r2SCAN+rVV10 gives a NbAs2 (10-1)/CaCN2 (01-12) stack a shortest nearest-neighbour distance across the interface of 2.60 Å and an interface dipole (ID) of 1.02 eV.
r2SCAN+rVV10 gives a Pd (100)/BaHfN2 (001) stack a shortest nearest-neighbour distance across the interface of 2.12 Å and an interface dipole (ID) of 3.68 eV.
r2SCAN+rVV10 gives a KCuO2 (010)/Si (111) stack, lattice match 2 a shortest nearest-neighbour distance across the interface of 3.34 Å.
r2SCAN+rVV10 gives an In (101)/ScAl3N4 (010) [wurtzite (11-20)] stack a shortest nearest-neighbour distance across the interface of 2.25 Å and an interface dipole (ID) of 1.12 eV.
r2SCAN+rVV10 gives a cubic C (111)/Sm2O2S (0001) stack, lattice match 2 a shortest nearest-neighbour distance across the interface of 1.44 Å.
r2SCAN+rVV10 predicts that a LaZn (100)/ZnGa2S4 (100) stack has a shortest nearest-neighbour distance across the interface of 2.87 Å and an interface dipole (ID) of -2.06 eV.
r2SCAN+rVV10 gives a Nb2AlC (0001)/AlAs (110) stack a shortest nearest-neighbour distance across the interface of 2.56 Å and an interface dipole (ID) of 0.569 eV.
r2SCAN+rVV10 gives a Co2MnSi (110)/Ge (110) stack a shortest nearest-neighbour distance across the interface of 2.30 Å and an interface dipole (ID) of 0.206 eV.